clean RuAl(110), C atom (bonded to 2 H and C, and to 2 Ru of the surface; one of 2 alike) of intact adsorbed (2,4-dimethylpentadienyl)(ethylcyclopentadienyl)ruthenium, θ = 1.00 nm⁻² by r²SCAN ΔSCF on r²SCAN+rVV10 geometries (remark: not checked against measurements; partly dissociated, with a bond stretched by over 18%) -> core-level C 1s binding-energy shift (relative to C bonded to 2 H, C and Ru in gaseous Ru(EtCp)(dmpd), after adding the adsorbate-free surface's work function) -0.15 eV, initial-state part of the C 1s shift (relative to C bonded to 2 H, C and Ru in gaseous Ru(EtCp)(dmpd), after adding the adsorbate-free surface's work function) 2.23 eV, final-state (screening) part of the C 1s shift (relative to C bonded to 2 H, C and Ru in gaseous Ru(EtCp)(dmpd), after adding the adsorbate-free surface's work function) -2.38 eV
α-cristobalite SiO2(101) with 2.4 OSiMe3 and 2.4 OH per nm², C atom (in CH2O2; bonded to H and 2 O, and to C of the surface) of reacted HCOOH (turned into C2H5O2 (with CH3 from the slab, on Si)), coverage 0.61 per nm² by HSE06 ΔSCF on r²SCAN+rVV10 geometries (remark: not checked against measurements; one of several forms of this termination; other products may be lower) -> core-level C 1s binding-energy shift (relative to C bonded to H and 2 O in gaseous HCOOH) -2.93 eV
bare C54-phase TiSi2(001), C atom (bonded to H, 2 C and Mg; one of 6 alike) of intact adsorbed MgCp2, θ = 0.64 nm⁻² by r²SCAN ΔSCF on r²SCAN+rVV10 geometries (remark: not checked against measurements; the thin slab distorts; the surface is metastable, as it has a lower form; partly dissociated, with a bond stretched by over 18%; a charge-transfer final state, so the main line may lie higher) -> core-level C 1s binding-energy shift (relative to C bonded to H, 2 C and Mg in gaseous MgCp2, after adding the adsorbate-free surface's work function) -1.46 eV, final-state (screening) part of the C 1s shift (relative to C bonded to H, 2 C and Mg in gaseous MgCp2, after adding the adsorbate-free surface's work function) -1.84 eV
NiSi(010) (clean surface, Pnma indexing, b = shortest axis), C atom (bonded to 2 O and C, and to Si of the surface) of intact adsorbed CF3COOH, θ = 0.89 nm⁻² by RPBE ΔSCF on r²SCAN+rVV10 geometries (remark: not checked against measurements; the thin slab distorts; the surface is metastable, as it has a lower form; at best metastable, as a reacted form is lower) -> core-level C 1s binding-energy shift (relative to C bonded to 2 O and C in gaseous CF3COOH, after adding the adsorbate-free surface's work function) -4.29 eV
diamond (carbon), substitutional boron (B_C), charge -1, atom: C with 3 C at 1.53 Å and 1 B at 1.58 Å, 1.6 Å from the defect by PBEsol ΔSCF on r²SCAN geometries (remark: such values missed their lab check) -> core-level C 1s binding-energy shift (relative to the perfect crystal) -2.16 eV
hydroxylated α-Al2O3(0001) surface with 15.3 bridging OH groups per nm², C atom (in C6H17HfN2O; bonded to 3 H and C; one of 2 alike) of the adsorbed product of the step O-Hf(NEtMe)3* + H2O → O-Hf(NEtMe)2(OH)* + HNEtMe (earlier: Hf(NEtMe)4 binds at O-H and loses NEtMe as HNEtMe), θ = 0.73 nm⁻² by PBEsol ΔSCF on r²SCAN+rVV10 geometries (remark: not checked against measurements; the product may have lower forms) -> core-level C 1s binding-energy shift (relative to C bonded to 3 H and C in gaseous Hf(NEtMe)4) -1.33 eV
clean (0001) surface of β-Si3N4, C atom (bonded to 3 H and Al) of intact adsorbed AlMe2Cl, θ = 0.67 nm⁻² by PBEsol ΔSCF on r²SCAN+rVV10 geometries (remark: not checked against measurements; the surface is metastable, as it has a lower form; at best metastable, as a reacted form is lower) -> core-level C 1s binding-energy shift (relative to C bonded to 3 H and Al in gaseous AlMe2Cl) 0.19 eV
clean TiN(100), C atom (bonded to 3 H and C; one of 2 alike) of intact adsorbed AlMe2(OiPr), θ = 0.86 nm⁻² by PBEsol ΔSCF on r²SCAN+rVV10 geometries (remark: not checked against measurements; the hole is probably overscreened in this small cell) -> core-level C 1s binding-energy shift (relative to C bonded to 3 H and C in gaseous AlMe2(OiPr), after adding the adsorbate-free surface's work function) -1.57 eV
0.25 ML O(fcc)/Ir(111)-(2×2), C atom (in C2H5; bonded to 3 H and C; one of 2 alike) of reacted GaEt3 (split into C2H5Ga (on Ir and O), C2H5 (on O) and C2H5 (on Ir)), θ = 0.98 nm⁻² by r²SCAN ΔSCF on r²SCAN+rVV10 geometries (remark: not checked against measurements; other products may be lower) -> core-level C 1s binding-energy shift (relative to C bonded to 3 H and C in gaseous GaEt3, after adding the adsorbate-free surface's work function) -1.15 eV, initial-state part of the C 1s shift (relative to C bonded to 3 H and C in gaseous GaEt3, after adding the adsorbate-free surface's work function) 1.04 eV, final-state (screening) part of the C 1s shift (relative to C bonded to 3 H and C in gaseous GaEt3, after adding the adsorbate-free surface's work function) -2.19 eV
adsorbate-free Ru (0001) facet, C atom (bonded to H, 2 C and Hf, and to Ru of the surface) of intact adsorbed HfCp2Cl2, θ = 0.99 nm⁻² by RPBE ΔSCF on r²SCAN+rVV10 geometries (remark: not checked against measurements; at best metastable, as a reacted form is lower) -> core-level C 1s binding-energy shift (relative to C bonded to H, 2 C and Hf in gaseous HfCp2Cl2, after adding the adsorbate-free surface's work function) -0.95 eV
hydroxylated monoclinic HfO2(-111), with 2.3 terminal OH and 2.3 bridging OH per nm², C atom (in C9H17HfN2O3; bonded to H, O and 2 C; one of 2 alike) of the adsorbed product of the step O-Hf(C5H5)(NMe2)2* + O3 → O-Hf(NMe2)2(C5H5O3)* (earlier: HfCp(NMe2)3 binds at O-H and loses NMe2 as HNMe2), coverage 0.76 per nm² by r²SCAN ΔSCF on r²SCAN+rVV10 geometries (remark: not checked against measurements; the product may have lower forms) -> core-level C 1s binding-energy shift (relative to C bonded to H, 2 C and Hf in gaseous HfCp(NMe2)3) 1.52 eV, initial-state part of the C 1s shift (relative to C bonded to H, 2 C and Hf in gaseous HfCp(NMe2)3) 1.99 eV, final-state (screening) part of the C 1s shift (relative to C bonded to H, 2 C and Hf in gaseous HfCp(NMe2)3) -0.47 eV
bare amorphous InGaZnO4, C atom (bonded to H and 2 C, and to Ga of the surface) of intact adsorbed MgCp2, coverage 0.86 per nm² by r²SCAN ΔSCF on r²SCAN+rVV10 geometries (remark: not checked against measurements; one small patch, and a learned potential made the glass; partly dissociated, with a bond stretched by over 18%; at best metastable, as a reacted form is lower) -> core-level C 1s binding-energy shift (relative to C bonded to H, 2 C and Mg in gaseous MgCp2) -0.56 eV, initial-state part of the C 1s shift (relative to C bonded to H, 2 C and Mg in gaseous MgCp2) 0.71 eV, final-state (screening) part of the C 1s shift (relative to C bonded to H, 2 C and Mg in gaseous MgCp2) -1.27 eV
SiO2 on diamond(111), C atom (bonded to 1 H at 1.08 Å and 3 C at 1.52 to 1.53 Å; 0.8 Å into the diamond from the interface) in a stack by r²SCAN ΔSCF on HSE06 geometries (remark: atoms' shifts narrowly missed their lab check; one small model of the interface) -> core-level C 1s binding-energy shift (relative to the mean line inside the diamond) -0.55 eV
hydroxylated monoclinic ZrO2(-111), with 4.5 bridging OH per nm², C atom (in C2H5S; bonded to 2 H, C and S) of reacted EtSH (split into C2H5S (on Zr) and H (on O)), coverage 0.75 per nm² by r²SCAN ΔSCF on r²SCAN+rVV10 geometries (remark: not checked against measurements; other products may be lower) -> core-level C 1s binding-energy shift (relative to C bonded to 2 H, C and S in gaseous EtSH) -1.91 eV, initial-state part of the C 1s shift (relative to C bonded to 2 H, C and S in gaseous EtSH) -0.37 eV, final-state (screening) part of the C 1s shift (relative to C bonded to 2 H, C and S in gaseous EtSH) -1.54 eV
adsorbate-free Co (0001) facet, C atom (in C6H5S; bonded to H and 2 C, and to Co of the surface; C-C 1.43 to 1.44 Å, C-surface Co 2.32 Å; one of 2 alike) of reacted PhSH (split into C6H5S (on Co) and H (on Co)), θ = 1.19 nm⁻² by r²SCAN ΔSCF on r²SCAN+rVV10 geometries (remark: not checked against measurements; other products may be lower) -> core-level C 1s binding-energy shift (relative to C bonded to H and 2 C in gaseous PhSH, 1.39 and 1.40 Å from its heavy neighbours, after adding the adsorbate-free surface's work function) -0.60 eV, initial-state part of the C 1s shift (relative to C bonded to H and 2 C in gaseous PhSH, 1.39 and 1.40 Å from its heavy neighbours, after adding the adsorbate-free surface's work function) 2.16 eV, final-state (screening) part of the C 1s shift (relative to C bonded to H and 2 C in gaseous PhSH, 1.39 and 1.40 Å from its heavy neighbours, after adding the adsorbate-free surface's work function) -2.76 eV
Mo(110), with half a layer of O in threefold hollows (2×1), C atom (bonded to 3 H and C; 3.8 Å above the adsorbate-free surface's top heavy atom) of intact adsorbed acetylacetone (enol), coverage 0.89 per nm² by r²SCAN ΔSCF on r²SCAN+rVV10 geometries (remark: not checked against measurements; at best metastable, as a reacted form is lower; the hole is probably overscreened in this small cell) -> core-level C 1s binding-energy shift (relative to C bonded to 3 H and C in gaseous Hacac, 1.49 Å from its heavy neighbour, after adding the adsorbate-free surface's work function) -0.46 eV, final-state (screening) part of the C 1s shift (relative to C bonded to 3 H and C in gaseous Hacac, 1.49 Å from its heavy neighbour, after adding the adsorbate-free surface's work function) -1.70 eV
adsorbate-free W (110) facet, C atom (bonded to O and Ru, and to 3 W of the surface; one of 3 alike) of intact adsorbed tricarbonyl(2,3-dimethylbutadiene)ruthenium, θ = 0.88 nm⁻² by r²SCAN ΔSCF on r²SCAN+rVV10 geometries (remark: not checked against measurements; at best metastable, as a reacted form is lower) -> core-level C 1s binding-energy shift (relative to C bonded to O and Ru in gaseous Ru(dmbd)(CO)3, after adding the adsorbate-free surface's work function) -3.36 eV, initial-state part of the C 1s shift (relative to C bonded to O and Ru in gaseous Ru(dmbd)(CO)3, after adding the adsorbate-free surface's work function) 0.10 eV, final-state (screening) part of the C 1s shift (relative to C bonded to O and Ru in gaseous Ru(dmbd)(CO)3, after adding the adsorbate-free surface's work function) -3.46 eV
adsorbate-free Rh (111) facet, C atom (in CO; bonded to O, and to 3 Rh of the surface) of the adsorbed product of the step CoCp(CO)2 → Co(C5H5)(CO)* + CO*, θ = 1.01 nm⁻² by PBEsol ΔSCF on r²SCAN+rVV10 geometries (remark: not checked against measurements; the product may have lower forms) -> core-level C 1s binding-energy shift (relative to C bonded to O and Co in gaseous CoCp(CO)2, after adding the adsorbate-free surface's work function) -2.15 eV
clean Si(100)-p(2×2) surface with asymmetric dimers, C atom (bonded to 3 H and C; C-C 1.51 Å) of intact adsorbed GaEt3, θ = 0.85 nm⁻² by HSE06 ΔSCF on r²SCAN+rVV10 geometries (remark: not checked against measurements; at best metastable, as a reacted form is lower) -> core-level C 1s binding-energy shift (relative to C bonded to 3 H and C in gaseous GaEt3) -1.03 eV
polar-face SiO2/4H-SiC interface model 4, C atom (bonded to 1 C at 1.57 Å and 3 Si at 1.92 to 1.95 Å; 1.6 Å from the defect's centre; 1.3 Å into the 4H-SiC from the interface at the Si face (0001) of 4H-SiC) at a C dangling bond (backed by three C, a C on a Si site of the top layer) (charge 0; spin moment 1 μB; 1.1 Å into the 4H-SiC from the interface at the Si face (0001) of 4H-SiC) in a stack by r²SCAN ΔSCF on HSE06 geometries (remark: atoms' shifts narrowly missed their lab check; one small model of the interface; the mean of any spin-split line) -> core-level C 1s binding-energy shift (relative to the mean line inside the 4H-SiC without the defect) 0.86 eV
surface-hydroxylated bixbyite-structured Y2O3(111) bearing 3.1 bridge-bonded OH per nm², C atom (in C6H6N; bonded to H and 2 C; C-C 1.38 to 1.40 Å; one of 2 alike) of the adsorbed product of the step OH* + aniline → NHPh* + H2O, θ = 0.52 nm⁻² by r²SCAN ΔSCF on r²SCAN+rVV10 geometries (remark: not checked against measurements; the product may have lower forms) -> core-level C 1s binding-energy shift (relative to C bonded to H and 2 C in gaseous aniline, 1.39 and 1.40 Å from its heavy neighbours) -0.91 eV, initial-state part of the C 1s shift (relative to C bonded to H and 2 C in gaseous aniline, 1.39 and 1.40 Å from its heavy neighbours) 0.21 eV, final-state (screening) part of the C 1s shift (relative to C bonded to H and 2 C in gaseous aniline, 1.39 and 1.40 Å from its heavy neighbours) -1.12 eV
hydroxyl-covered anatase TiO2(001) with a terminal OH density of 4.7 × 10¹⁴ cm⁻², C atom (in C9H21O6Ti; bonded to H, O and 2 C; one of 2 alike) of the adsorbed product of the step O-Ti(OiPr)3* + O3 → O-Ti(OiPr)2(OCMe2-OOOH)* (earlier: Ti(OiPr)4 binds at O-H and loses OiPr as iPrOH), θ = 0.78 nm⁻² by r²SCAN ΔSCF on r²SCAN+rVV10 geometries (remark: not checked against measurements; the real surface's full reconstruction is left out; the product may have lower forms) -> core-level C 1s binding-energy shift (relative to C bonded to H, O and 2 C in gaseous Ti(OiPr)4) -0.60 eV, initial-state part of the C 1s shift (relative to C bonded to H, O and 2 C in gaseous Ti(OiPr)4) 0.33 eV, final-state (screening) part of the C 1s shift (relative to C bonded to H, O and 2 C in gaseous Ti(OiPr)4) -0.93 eV
4H-silicon carbide, oxygen–silicon defect pair (O_i–Si_C), 4H polytype, charge +2, on the C site with 4 Si at 1.88 to 1.90 Å, atom: C with 5 Si at 1.94 to 2.21 Å, 2.0 Å from the defect by r²SCAN ΔSCF (remark: such values missed their lab check) -> core-level C 1s binding-energy shift (relative to the same site in the perfect crystal) 2.14 eV, core-level C 1s binding-energy shift (relative to the mean over C's sites in the perfect crystal) 2.12 eV, initial-state part of the C 1s shift (relative to the same site in the perfect crystal) 2.42 eV, final-state (screening) part of the C 1s shift (relative to the same site in the perfect crystal) -0.28 eV